Calculated properties

We ran Boltzmann equation in r2SCAN on orthorhombic V2CeO5 (Pbam) (temperature: 300) and found that its mean relative phonon linewidth at room temperature (r2SCAN) is 1.8 % and its relative coherence contribution to the lattice thermal conductivity at room temperature (BTE, r2SCAN) is 9.69 %. When rhombohedral Sn3Te4 (R-3m) is calculated with Boltzmann equation in r2SCAN+rVV10, the mean relative phonon linewidth at room temperature (r2SCAN) is 1.9 %. We ran Boltzmann equation in r2SCAN on monoclinic HgAg2GeTeS3 (Cm) and found that its mean relative phonon linewidth at room temperature (r2SCAN) is 9.7 %. We ran Boltzmann equation in r2SCAN+rVV10 on InGeTe (R-3m) and found that its mean relative phonon linewidth at room temperature (r2SCAN) is 0.6 %. We ran Boltzmann equation in r2SCAN on tetragonal HfMgN2 (I41/amd) and found that its mean relative phonon linewidth at room temperature (r2SCAN) is 1.6 %. We ran Boltzmann equation in r2SCAN on Ge5Te6 (R-3) (temperature: 300) and found that its mean relative phonon linewidth at room temperature (r2SCAN) is 9.6 %. When Ge3As2P (C2/m) is calculated with Boltzmann equation in r2SCAN+rVV10, the mean relative phonon linewidth at room temperature (r2SCAN) is 0.4 %. We ran Boltzmann equation in r2SCAN on tetragonal FeCu2PbTe4 (I-42m) and found that its mean relative phonon linewidth at room temperature (r2SCAN) is 1.7 %. We ran Boltzmann equation in r2SCAN on Al6Sr4O12Te sodalite and found that its mean relative phonon linewidth at room temperature (r2SCAN) is 3.9 %. We ran Boltzmann equation in r2SCAN+rVV10 on orthorhombic Sn3Se4 (Pbam) (temperature: 300) and found that its mean relative phonon linewidth at room temperature (r2SCAN) is 3.5 %. When Ca2PbSiN4 (I-42m) is calculated with Boltzmann equation in r2SCAN, the mean relative phonon linewidth at room temperature (r2SCAN) is 1.5 %. We ran Boltzmann equation in r2SCAN on kesterite Cu2ZnSnSe4 (I-4) and found that its mean relative phonon linewidth at room temperature (r2SCAN) is 2.6 %.